Q: What does r2SCAN+U give for MnFeVO5 in Pnma?
A: The theoretical smallest direct band-gap energy Eg,dir is 1.54 eV.

Q: What does r2SCAN+rVV10 give for TlKBr4 in P2_12_12_1?
A: The theoretical smallest direct band-gap energy Eg,dir is 1.92 eV.